Computed values

At the scalar-relativistic r2SCAN level, the isolated neutral Ca–Co diatomic system (lowest electronic state found) shows an energy difference ΔE between the second-lowest and lowest electronic configurations found at a separation of 0.25 Å of 0.19 eV, an energy difference ΔE between the second-lowest and lowest electronic configurations found at a separation of 0.35 Å of 0.45 eV, an energy difference ΔE between the second-lowest and lowest electronic configurations found at a separation of 0.4 Å of 0.09 eV, an energy difference ΔE between the second-lowest and lowest electronic configurations found at a separation of 0.5 Å of 0.72 eV, an energy difference ΔE between the second-lowest and lowest electronic configurations found at a separation of 0.6 Å of 0.78 eV and an energy difference ΔE between the second-lowest and lowest electronic configurations found at a separation of 1.6 Å of 0.49 eV. According to ωB97M-V//ωB97X-D3(BJ), gaseous ScH(OMe)2 (name: hydridodimethoxoscandium) (remark: not checked against measurements) has a vertical IE of 9.48 eV, an adiabatic ionisation energy of 8.71 eV, a vertical electron affinity of 0.07 eV, an electron affinity E(optimized neutral) − E(optimized anion) of 0.30 eV and an anion vertical electron detachment energy (VEDE) of 0.49 eV. At the PBEsol on rescaled r2SCAN geometries level, an Ar_i center in Al3Sc (space group Pm-3m) (Ar takes a site of Al and pushes that atom out, under 1 bar of Ar, if no compound forms) (remark: not checked against measurements; the small cell strains the interstitial, raising its energy) shows a log₁₀ ceq (dissolved Ar atoms per host atom, T = 100 °C) of -111.9, a log₁₀ ceq (dissolved Ar atoms per host atom, T = 400 °C) of -64.7 and a log₁₀ ceq (dissolved Ar atoms per host atom, T = 800 °C) of -42.7. At the B2GP-PLYP-D3(BJ)//ωB97X-D3(BJ) level, the removal of one hydrogen atom from an isolated Mo(O)HCl molecule to leave MoOCl (remark: not checked against measurements) shows a bond dissociation energy (BDE) at 0 K of 2.87 eV. According to transition-state theory on optB88-vdW//r2SCAN+rVV10 (no better than guessing on published processes), the initial uptake of MoCl5 with no inhibitor on bare Mo(110) versus amorphous Si3N4 with 4.3 F and 4.3 NH per nm² (precursor at 10 Pa) (remark: r2SCAN+rVV10 missed its lab check on sticking probabilities; first steps on ideal surfaces, not a film's selectivity; one patch of a glass that a learned potential made; the limits are for a further step that takes 1 s or no time; the slab has a lower form; this approach missed its lab check on selectivity; uptake on Mo(110) may be too high) has a lower limit of log10 of the uptake rate on Mo(110) over that on fluorinated Si3N4 (250 °C) of 0.2, a lower limit of log10 of the uptake rate on Mo(110) over that on fluorinated Si3N4 (400 °C) of 0.8, a lower limit of log10 of the uptake rate on Mo(110) over that on fluorinated Si3N4 (550 °C) of 1.4, a upper limit of log10 of the uptake rate on Mo(110) over that on fluorinated Si3N4 (250 °C) of 3.1, a upper limit of log10 of the uptake rate on Mo(110) over that on fluorinated Si3N4 (400 °C) of 3.4 and a upper limit of log10 of the uptake rate on Mo(110) over that on fluorinated Si3N4 (550 °C) of 3.5. According to ωB97M-V//ωB97X-D3(BJ), gaseous TiCl2(NCO) (name: dichloro(isocyanato)titanium) (remark: not checked against measurements) has an electron affinity E(optimized neutral) − E(optimized anion) of 2.20 eV. According to HSE06, ZrBe2 (space group P6/mmm) (remark: not checked against measurements; the lattice has imaginary phonons at 295 K in one or more functionals) has a spin-summed Fermi surface area of 31.3 Å⁻², an average Fermi velocity of 5.79 ×10⁵ m/s and a g(EF), electronic density of states per atom at the Fermi level of 0.465 states/(eV atom). At the LAK on r2SCAN geometries level, an O atom (bonded to 3 Ga; 3.41 Å from the defect) at interstitial H (charge +1; as a hydroxyl; nearest metals Zn at 2.3 Å, Zn at 2.4 Å, Zn at 2.5 Å, Zn at 2.8 Å and Zn at 3.2 Å) in a-Ga-Zn-O (cation ratio Ga:Zn = 1:1) (remark: such values missed their lab check; a learned potential made the glass) shows an electric quadrupole coupling constant C_Q of the O-17 nucleus of 3.66 MHz.